Calculated properties

[PBEsol] Ta2Si in I4/mcm, Ti substituting for Ta, 1 in 16: substitution energy = -0.3 eV
[HSE06] Au5Sn in R32, Fe substituting for Au (next to 9 Au and 3 Sn), 1 in 20: substitution energy = 0.2 eV
[PET-OMat-S (machine-learned potential)] RuCd2C6N6 in P-31m, Se substituting for N, 1 in 18: substitution energy = 2.6 eV
[vdW-DF2] NiAs-type PtSn in P63/mmc, W substituting for Pt, 1 in 16 (remark: doubtful: it includes the strain energy of another functional's geometry): substitution energy = 2.7 eV
[HSE06] Sr3Cu9Al2 in C2/m, Fe substituting for Cu (4-fold site), 1 in 18: substitution energy = 0.5 eV
[rVV10] Ta3MnSe8 in Imm2, Bi_Se center (site 4 of 4), substitution level 1/16 (remark: not the ground state): substitution energy = 0.8 eV
[r2SCAN] Ca2MgAl3 in R-3m, In_Al center, substitution level 1/24: substitution energy = -0.3 eV
[r2SCAN+rVV10] Ti5Te4 in I4/m, Cl_Te center, substitution level 1/12 (remark: doubtful: it includes the strain energy of another functional's geometry): substitution energy = 0.1 eV
[PBEsol] fcc palladium, W_Pd center, substitution level 1/27: substitution energy = -1.5 eV
[HSE06] Rh3AuZn4 in Pmmm, Ni_Au center, substitution level 1/4: substitution energy = 0.2 eV
[HSE06] L12 PtCu3, Sn_Pt center, substitution level 1/8 (remark: doubtful: it includes the strain energy of another functional's geometry): substitution energy = 0.1 eV
[r2SCAN] TaNb2CN2 in P3m1, Se_C center (site 1 of 2), substitution level 1/8: substitution energy = 4.5 eV
[r2SCAN+rVV10] Li2MgCoF6 in R3, Zn_Li center (6-fold site), substitution level 1/8: substitution energy = 3.8 eV
[SCAN] delta-Al3Ni2 in P-3m1, Sc_Al center (6-fold site), substitution level 1/18 (remark: doubtful: it includes the strain energy of another functional's geometry): substitution energy = 1.0 eV
[LDA] InAl3P4 in P-4m2, Pb_In center, substitution level 1/4 (remark: doubtful: it includes the strain energy of another functional's geometry): substitution energy = 1.6 eV
[PBEsol] CuAlSTe in I2_12_12_1, Cd_Al center, substitution level 1/8: substitution energy = 0.9 eV
[N12] Zn3N2 in Ia-3, Ga substituting for Zn, 1 in 24 (remark: doubtful): substitution energy = 0.0 eV
[HSE06] niobium hemicarbide in Pnma, B_C center, substitution level 1/8: substitution energy = 1.0 eV
[HSE06] TiPdGe in P-62m, Pb_Pd center, substitution level 1/9 (remark: doubtful: it includes the strain energy of another functional's geometry): substitution energy = 3.9 eV
[HSE06] Hf4Mn in I4/m, Ti_Hf center, substitution level 1/20: substitution energy = 0.1 eV
[r2SCAN+SOC] chalcopyrite CdSnAs2 in I-42d, Te substituting for Sn, 1 in 8 (remark: doubtful: it includes the strain energy of another functional's geometry): substitution energy = 2.1 eV
[MACE-MPA-0 (machine-learned potential)] Cu3NbSeTe3 in R3m, Bi_Se center, substitution level 1/4: substitution energy = 2.1 eV
[r2SCAN+D3(BJ)] HfSe3 in P21/m, Re-on-Se substitution (site 1 of 3), 1 in 24: substitution energy = 2.6 eV
[r2SCAN] rock salt scandium monosulphide, Ga_Sc center, substitution level 1/16: substitution energy = 3.2 eV
[LAK] sodium triniobate in Ibam, W_Nb center (8-fold site), substitution level 1/6 (remark: doubtful: it includes the strain energy of another functional's geometry): substitution energy = 2.3 eV
[r2SCAN] CuAu-ordered copper indium disulfide in P-4m2, Cr_In center, substitution level 1/8: substitution energy = 0.4 eV
[HSE06] K3NaCu2As2 in Pm, Cd_Na center, substitution level 1/4 (remark: doubtful): substitution energy = 1.4 eV
[HSE06] rock-salt SnTe in Fm-3m, I substituting for Te, 1 in 16 (remark: doubtful): substitution energy = 0.6 eV
[PBEsol] NiAs-type scandium monotelluride, Pb_Sc center, substitution level 1/24: substitution energy = 2.8 eV
[PET-OMAD-S (machine-learned potential)] Ti4Zr2C5 in C2/m, Nb_Zr center, substitution level 1/6: substitution energy = 0.7 eV
[SevenNet-0 (machine-learned potential)] Ti2Ni in Fd-3m, Pd_Ni center, substitution level 1/8: substitution energy = -0.4 eV
[r2SCAN+SOC] Ti2ZrMoC4 in R3m, Sc_Zr center, substitution level 1/4: substitution energy = 0.1 eV